Crystal, System, Method, Remark, Result
Ga on As's site near the interface of pseudomorphic Al0.25Ga0.75As on GaAs(001), "0.9 Å into the GaAs from interface 1, at a site bonded to 4 Ga", HSE06, one site in one model; one charge is only metastable; not converged with the cell's size; this method missed its lab check, vertical level above valence band of GaAs (charge +2 to +1) 0.01 eV; relaxation energy after the vertical transition (charge +2 to +1) 0.24 eV; mass-weighted displacement ΔQ between the charge states (+2/+1) 3.1 amu^½ Å
vacant Ga site near the interface of Al₂O₃ on a GaAs(001) substrate with Ga termination, "0.8 Å deep in GaAs, measured from interface 1 (upper cation-terminated (001) face of GaAs against Al₂O₃), 2 As + 2 O neighbours", HSE06, one site in one model; this method missed its lab check; includes rebonding, vertical level above valence band of GaAs (charge -2 to -1) 0.21 eV; relaxation energy after the vertical transition (charge -2 to -1) 1.01 eV; mass-weighted displacement ΔQ between the charge states (-1/-2) 16.2 amu^½ Å